Computed values

Compound; Space group; Case; Functional; Remark; Mean Fermi speed [10⁵ m/s]
CaLuGaSi; Amm2; at the lattice parameters of CaLaGaSi; DFT (LDA); doubtful; 2.947
Ba2IrCu; R3m; +0.75% biaxial strain in the (0001) plane; DFT-r2SCAN; doubtful; 2.694
BaGeSb; P6̄m2; at the lattice parameters of BaGeAs; r2SCAN-L; doubtful; 6.570
Ga₂Al; P4/mmm; -; DFT-HSE06; -; 12.13
AuInAg₂; P4mm; -; DFT-PBEsol; doubtful; 10.31
Sc₂ZrZn; P4/mmm; -; MS-B86bl; -; 2.423
IrPt; P4/mmm; -; N12; doubtful; 4.053
Ba₃Ca; Fm3̄m; -; DFT-r2SCAN; doubtful; 2.025